{"compound": "zinc-blende ZnSe", "system": "Sn_Se center, neutral defect with 2 unpaired electrons", "method": "r2SCAN meta-GGA", "remark": "rough, as its electronic state depends on the k-points", "distance from Sn to Zn (the nearest Zn) [Å]": 2.53, "distance from Sn to Zn (the 2nd to 3rd nearest Zn) [Å]": 2.62, "distance from Sn to Zn (the 4th nearest Zn) [Å]": 2.69}